Crystal & Space group & Case & Theory & Remark & Result \\
\hline
Be4CdTe5 & I-4m2 & -1.6% uniaxial strain along [001] & GGA-PBEsol & - & strain energy 1.238 meV/atom; uniaxial stress (tension positive) -1.008 GPa \\
CdIn$_2$SiO$_6$ & R3 & - & EV93 & - & ε$_∞$ (isotropic average) 4.277; directionally averaged long-wavelength refractive index 2.068; birefringence Δn (n$_e$ − n$_o$) -0.054 \\
Ga$_4$N$_2$PAs & I-42m & - & DFT-LDA & doubtful: it includes the strain energy of another functional's geometry & ΔE$_f$ -0.29 eV/atom \\
Ca$_2$PbTe$_3$ & P-3m1 & - & GGA-PBEsol & - & static relative permittivity 21.3 \\
BeZnS$_2$ & P-4m2 & - & PBEsol+D3(BJ) & - & harmonic average of the effective mass of holes over crystal directions 0.429 mₑ; shear modulus (VRH average) 47.04 GPa; E$_{VRH}$ 120.6 GPa; elastic stiffness constant C$_{11}$ 162.6 GPa; elastic stiffness constant C$_{12}$ 38.58 GPa \\
BaSr3ZnCd & Amm2 & - & GGA-PBEsol & - & D(E) averaged from about 0.4 eV below to about 0.4 eV above E$_F$ 0.889 states/eV per atom; shear modulus (VRH average) 12.77 GPa; E$_{VRH}$ 31.21 GPa; max. Γ phonon freq. (computed cell) 115.8 cm⁻¹; enthalpy of mixing ΔH$_{mix}$ from the Cmmm end members Ba$_4$ZnCd and Sr$_4$ZnCd 2.971 meV/atom; isotropic Poisson ratio (VRH) 0.222 \\
SrInBi & P3m1 & - & GGA-PBEsol & - & elastic stiffness constant C$_{33}$ 31.74 GPa; elastic stiffness constant C$_{44}$ 22.69 GPa; isotropic Poisson ratio (VRH) 0.325; longitudinal sound velocity v$_l$ (polycrystalline) 2.683 km/s; polycrystalline transverse sound velocity 1.366 km/s; Debye temperature from elastic constants 140.9 K \\
Mn3CrRu4 & Im-3m & - & GGA-PBEsol & - & density ρ 10.10 g cm⁻³; mean distance to the closest neighbouring atom 2.550 angstrom; cell parameter a 5.889 angstrom; average Mn-site bond length (8 nearest neighbors) 2.550 angstrom \\